{"compound": "Y4RuAu", "space_group": "C2/c, no. 15", "method": "r²SCAN", "imaginary part of the interband dielectric function at 0.5 eV": 69, "imaginary part of the interband dielectric function at 0.75 eV": 47, "imaginary part of the interband dielectric function at 1 eV": 31, "imaginary part of the interband dielectric function at 1.25 eV": 25, "imaginary part of the interband dielectric function at 1.5 eV": 21, "imaginary part of the interband dielectric function at 2 eV": 14}
{"compound": "Y2ZnSi2", "space_group": "P4/mbm, no. 127", "method": "r²SCAN", "imaginary part of the interband dielectric function at 3 eV": 17, "imaginary part of the interband dielectric function at 5 eV": 8.6}
{"compound": "RbFeCoAs2", "space_group": "I-4m2", "method": "r²SCAN", "volume per atom [Å³ per atom]": 22}
{"compound": "CsMoBr6", "space_group": "C2/c, no. 15", "method": "r2SCAN+U+rVV10", "local magnetic moment on Mo [μB]": 1.10}
{"compound": "C10H18CdN4O8", "space_group": "C2/m, no. 12", "method": "r2SCAN+rVV10", "mean Bader atomic volume of nitrogen [Å³]": 13.1, "mean Bader atomic volume of hydrogen [Å³]": 3.8, "mean Bader atomic volume of cadmium [Å³]": 15.1, "mean Bader atomic volume of carbon [Å³]": 8.5, "mean Bader atomic volume of oxygen [Å³]": 17.4}
{"compound": "ScMgGa", "space_group": "P63/mmc, no. 194", "method": "r²SCAN", "calculated E_gap [eV]": 0.0}
{"compound": "ScNi4In", "space_group": "F-43m, no. 216", "method": "r²SCAN", "imaginary part of the interband dielectric function at 3 eV": 13, "imaginary part of the interband dielectric function at 5 eV": 9.3}
{"compound": "HfTaC2", "space_group": "P4/mmm, no. 123", "method": "r²SCAN", "remark": "metallic, and in good metals electrons carry most of the heat", "Pugh's ratio B/G": 1.32, "speed of sound (longitudinal) [km/s]": 6.58, "shear wave velocity [km/s]": 4.04, "Debye velocity [km/s]": 4.46, "Θ_D [K]": 584, "theoretical minimum κ_L [W/(m K)]": 1.6}